Calculated properties

NbTa3K4O12 in Im-3m, cubic, substitutional vanadium impurity at the tantalum site, substituted fraction x = 1/6 | HISS | theoretical largest eigenvalue gap in the neighborhood of the Fermi level: 4.256 eV | theoretical gap between the highest occupied and lowest unoccupied levels: 4.256 eV
fergusonite TaLuO4 in C2/c, monoclinic, Ni(Ta), substituted fraction x = 1/4 | HSE | theoretical largest eigenvalue gap in the neighborhood of the Fermi level: 2.094 eV | theoretical gap between the highest occupied and lowest unoccupied levels: 0.863 eV | total spin magnetic moment of the cell: 1 μ_B | maximum local spin moment: 0.469 μ_B
Al5In3PAs7 in Pm, monoclinic | DFT-LDA | theoretical largest eigenvalue gap in the neighborhood of the Fermi level: 0.986 eV | theoretical gap between the highest occupied and lowest unoccupied levels: 0.986 eV
BiLuBa2O6 in C2/m, monoclinic, neutral Va(O) (4-fold site), 30-atom supercell | r²SCAN (remark: doubtful: the cell, or its vacuum, may be too small for this result) | theoretical largest eigenvalue gap in the neighborhood of the Fermi level: 1.282 eV | theoretical gap between the highest occupied and lowest unoccupied levels: 1.282 eV
AlN in F-43m, cubic, Na(Al), substituted fraction x = 1/27 | r²SCAN | theoretical largest eigenvalue gap in the neighborhood of the Fermi level: 2.818 eV | theoretical gap between the highest occupied and lowest unoccupied levels: 0.000 eV; vs measured: undoped AlN (zincblende, F-43m): band gap = 5.4 eV (indirect)
VS2N3Cl2 in P-1, triclinic, P(N) (next to 1 S and 1 V), 8.33% P-doped | HSE06+D3(BJ) | theoretical largest eigenvalue gap in the neighborhood of the Fermi level: 1.116 eV | theoretical gap between the highest occupied and lowest unoccupied levels: 1.116 eV
GaGeO3 in P-31m, trigonal | DD-RSH-CAM | theoretical largest eigenvalue gap in the neighborhood of the Fermi level: 5.283 eV | theoretical gap between the highest occupied and lowest unoccupied levels: 5.283 eV
Al5Ga3N4P4 in Pm, monoclinic | HISS | theoretical largest eigenvalue gap in the neighborhood of the Fermi level: 1.055 eV | theoretical gap between the highest occupied and lowest unoccupied levels: 1.055 eV